{"formula": "initially bare W(110) after adding 14.2 F per nm²", "case": "one impact of a neutral 15 eV Ar atom, incident along the normal, aimed at a point 0.1 Å from the middle of the widest gap between the top atoms, on a line that passes 1.92 Å from F 1.6 Å above the top and 1.74 Å from F 1.2 Å above the top, slab at 0 K", "xc": "PBEsol on r²SCAN geometries", "remark": "not checked against measurements; one trajectory, not a mean", "energy of the relaxed post-impact slab and all outgoing species at rest, relative to the initial slab plus the isolated projectile [eV]": 0.48}
{"formula": "free-standing single-layer graphene", "case": "one impact of a neutral 50 eV Ar atom, incident along the normal, on a line that passes 0.76 Å from C at the top and 0.86 Å from C at the top, slab at 0 K", "xc": "PBEsol on r²SCAN geometries", "remark": "not checked against measurements; one trajectory, not a mean", "energy of the relaxed post-impact slab and all outgoing species at rest, relative to the initial slab plus the isolated projectile [eV]": 10.59}
{"formula": "Si(100)-(2×1):Cl with one Cl per dimer Si atom", "case": "one impact of a neutral 50 eV Xe atom, incident along the normal, aimed at a point 0.1 Å from the highest Si atom, on a line that passes 0.75 Å from Cl 1.9 Å above the top and 0.10 Å from Si at the top, slab at 0 K", "xc": "RPBE on r²SCAN geometries", "remark": "not checked against measurements; a longer run might end differently; not converged with the k-mesh; one trajectory, not a mean", "energy of the relaxed post-impact slab and all outgoing species at rest, relative to the initial slab plus the isolated projectile [eV]": 7.60}
{"formula": "amorphous Al₂O₃ with no surface termination", "case": "one impact of a neutral 25 eV Ar atom, incident along the normal, aimed at a point 0.1 Å from the highest atom, which is O, on a line that passes 0.10 Å from O at the top and 1.49 Å from Al 0.5 Å below the top, slab at 0 K", "xc": "PBEsol on r²SCAN geometries", "remark": "not checked against measurements; one trajectory, not a mean; a learned potential made the glass", "energy of the relaxed post-impact slab and all outgoing species at rest, relative to the initial slab plus the isolated projectile [eV]": 0.34}
{"formula": "fluorinated monoclinic HfO₂ (1̄11) with 18.3 fluorine atoms per square nanometre, after 4.6 replacements per square nanometre of an O atom by 2 fluorine atoms", "case": "one impact of a neutral 25 eV Ar atom, incident along the normal, aimed at a point 0.1 Å from the highest Hf atom, on a line that passes 1.35 Å from F 1.2 Å above the top and 1.67 Å from F 1.0 Å above the top, slab at 0 K", "xc": "r²SCAN", "remark": "not checked against measurements; one trajectory, not a mean", "energy of the relaxed post-impact slab and all outgoing species at rest, relative to the initial slab plus the isolated projectile [eV]": 1.65}
{"formula": "rearranged configuration of F- and NH-bearing amorphous Si₃N₄", "case": "one impact of a neutral 35 eV Ar atom, incident along the normal, on a line that passes 1.77 Å from H 0.7 Å above the top and 1.30 Å from N at the top, slab at 0 K", "xc": "PBEsol on r²SCAN geometries", "remark": "not checked against measurements; a longer run might end differently; one trajectory, not a mean; a learned potential made the glass", "energy of the relaxed post-impact slab and all outgoing species at rest, relative to the initial slab plus the isolated projectile [eV]": 0.58}
{"formula": "uncovered Mo(110) substrate", "case": "one impact of a neutral 75 eV Ar atom, incident along the normal, aimed at a point 0.1 Å from the middle of the widest gap between the top atoms, on a line that passes 1.56 Å from Mo at the top and 1.72 Å from Mo at the top, slab at 0 K", "xc": "RPBE on r²SCAN geometries", "remark": "not checked against measurements; an atom ended towards the impact's periodic image; a longer run might end differently; not converged with the k-mesh; one trajectory, not a mean", "energy of the relaxed post-impact slab and all outgoing species at rest, relative to the initial slab plus the isolated projectile [eV]": 2.79}